DFT results

| crystal | space group | functional | result | observed |
|---|---|---|---|---|
| AsPdSe | P2₁3, No. 198 | DFT-r2SCAN | crystallographic density D_x 7.46 g/cm^3; energy relative to the most stable decomposition products -48 meV per atom; cohesive energy 3.55 eV/atom; DOS at the Fermi level 0.52 per eV per atom | AsPdSe (kalungaite, Pa-3): density 7.59 g/cm³ (calculated from X-ray cell, natural mineral) |
| CsNaS | P4/nmm, No. 129 | r2SCAN+rVV10 | crystallographic density D_x 3.54 g/cm^3; energy relative to the most stable decomposition products -49 meV per atom; cohesive energy 2.99 eV/atom | - |
| CsCu₄Se₂Te | P4/nmm, No. 129 | DFT-r2SCAN | crystallographic density D_x 6.31 g/cm^3; energy relative to the most stable decomposition products 25 meV per atom; cohesive energy 3.36 eV/atom; DOS at the Fermi level 0.34 per eV per atom | - |
| Pt₂Th | I4/mmm, No. 139 | DFT-r2SCAN | crystallographic density D_x 16.36 g/cm^3; energy relative to the most stable decomposition products -63 meV per atom; cohesive energy 7.09 eV/atom; DOS at the Fermi level 0.30 per eV per atom | - |
| As₂ScTe₂ | R-3m, No. 166 | r2SCAN+rVV10 | crystallographic density D_x 5.66 g/cm^3; energy relative to the most stable decomposition products 87 meV per atom; cohesive energy 3.69 eV/atom; DOS at the Fermi level 0.31 per eV per atom | - |
| Th3Sn | Pm-3n | DFT-PBE | crystallographic density D_x 10.76 g/cm^3; energy relative to the most stable decomposition products 202 meV per atom; cohesive energy 5.64 eV/atom; DOS at the Fermi level 2.27 per eV per atom | - |
| PaSbZr | I4/mmm, No. 139 | r2SCAN+rVV10 | crystallographic density D_x 9.86 g/cm^3; energy relative to the most stable decomposition products 176 meV per atom; cohesive energy 5.69 eV/atom; DOS at the Fermi level 1.57 per eV per atom | - |
| SrCuSi | P63/mmc | r2SCAN+rVV10 | crystallographic density D_x 4.44 g/cm^3; energy relative to the most stable decomposition products 26 meV per atom; cohesive energy 4.01 eV/atom; DOS at the Fermi level 0.65 per eV per atom | - |